DFT results

* gaseous YCl2(OtBu), name: (tert-butoxo)dichloroyttrium: ωB97M-V//ωB97X-D3(BJ) Y-centred 5s character of the orbital holding the additional electron in the structurally relaxed anion 46 %, Y-centred 4d character of the orbital holding the additional electron in the structurally relaxed anion 27 %, portion of the geometry-optimised anion's extra-electron orbital falling outside the shells occupied in the free atoms 24 %, r.m.s. radius of the attached electron's orbital in the geometry-optimised anion 2.3 angstrom